First-principles data

Formula	Space group	Case	Method	Calculated bandgap energy [eV]	expt.
NbTaS3Te	P3m1	-	optB88-vdW	0.0	-
RuGa₂	Fddd	at 1.5 GPa	revPBE0	1.3	RuGa2 (Fddd) at ambient pressure: optical gap = 0.85 eV (300 K, direct)